Computed values

## silylated alpha-cristobalite SiO2 (101) surface, 2.4 O-SiMe3 and 2.4 OH per square nanometer, etch step (*O)Si(CH3)3 + HF(g) + H2O(g) → *OH + H2O(g) + SiF(CH3)3(g) (HF breaking the last Si-O back bond, with H2O as the proton's relay), 1.63 nm² surface cell
RPBE//r2SCAN+rVV10 results
remark: not checked against measurements
co-adsorption energy of both molecules before reaction (negative if bound): -0.49 eV
reaction energy (from the separated reactants to the separated products): -1.57 eV
reaction energy (from the separated reactants to the adsorbed products, before desorption): -1.52 eV
desorption energy of both gaseous products: -0.05 eV

## hydroxylated monoclinic HfO2(-111), with 2.3 terminal OH, 2.3 bridging OH and 2.3 H2O per nm², N atom (in C8H26N4Zr; bonded to 2 C and Zr; one of 2 alike) of reacted Zr(NMe2)4 (turned into C8H26N4Zr (with H2 from the slab, on O)), coverage 0.76 per nm²
PBEsol ΔSCF on r2SCAN+rVV10 geometries results
remark: not checked against measurements; other products may be lower
core-level N 1s binding-energy shift (relative to N bonded to 2 C and Zr in gaseous Zr(NMe2)4): 0.59 eV

## pristine Rh(111), band of the Al-C stretch of CH3 bonded to Al (mixed with the rock of CH3 bonded to Al; one mode per cell) at the reacting site before the step Cl* + AlMe2* → AlMe2Cl (earlier: AlMe2Cl monomer dissociates at its bond to Cl), cell area 1.0 nm²
rev-vdW-DF2 results
mean length of the stretching bonds: 1.958 Å

## Al2O3 (space group R-3c, #167), cleavage along a (01-12) plane doped with Sc at Al sites, corundum-type structure, 2.05 Sc per nm² or 1 per 2 primitive cells of the plane, neutral cell, cut between atomic planes 1.35 Å apart, with O outermost on both sides
r2SCAN results
rigid separation energy (at a rigid opening of 0.25 Å): 0.566 J/m²
rigid separation energy (at a rigid opening of 0.4 Å): 1.152 J/m²
rigid separation energy (at a rigid opening of 0.45 Å): 1.354 J/m²
rigid separation energy (at a rigid opening of 0.65 Å): 2.121 J/m²
rigid separation energy (at a rigid opening of 0.9 Å): 2.910 J/m²
rigid separation energy (at a rigid opening of 1.4 Å): 3.890 J/m²

## SiC (space group F-43m), interstitial Li at the C core of the 30° Shockley partial, Burgers vector 1/6⟨112⟩, line along ⟨110⟩, glide plane (111), core structure: glide set, with its core atoms paired along the line, one defect per 12.3 Å of line
HSE06 on r2SCAN geometries results
remark: the same calculation in r2SCAN missed its lab check in Si
binding energy to the dislocation (positive if they attract, charge +1): 0.46 eV